Computed values

Task: estimate the HISS+SOC result for NbWS4 in P2/m, no. 10 (remark: doubtful: it includes the strain energy of another functional's geometry).
Answer: energy of mixing ΔE_mix (reference states: NbS2 and WS2, both in space group P-3m1) 7.971 meV atom⁻¹